Computed values

| Compound | Symmetry | Functional | Formation energy from the elements [eV atom⁻¹] | measured |
|---|---|---|---|---|
| CsSm2CuSe4 | Cmcm | r²SCAN | -1.76 | - |
| GaAsO4 | P-43n | HSE | -1.56 | GaAsO4 (P3121): formation enthalpy = -240.6 kcal/mol (298 K) |
| OsSn2 | Fm-3m | r²SCAN | 0.23 | - |
| LaV2B6 | Immm | r²SCAN | -0.70 | - |
| La2In2I | P6_3/mmc | r²SCAN+rVV10 | -0.95 | - |
| CsTlSb2O4 | P-1 | r²SCAN+rVV10 | -1.42 | - |
| La2ThIr3C3 | Pmmm | r²SCAN | -0.56 | - |
| ZnGa2P4 | P21 | r²SCAN | -0.40 | - |
| Li3MnOF3 | P4/nmm | r²SCAN+U | -2.83 | - |
| ordered NaCd0.5Zn0.5P | Pmmn | HSE | -0.41 | - |
| ScNiSn | F-43m | r²SCAN | -0.65 | - |
| KSrSb2O6 | P4/mmm | r²SCAN | -1.98 | - |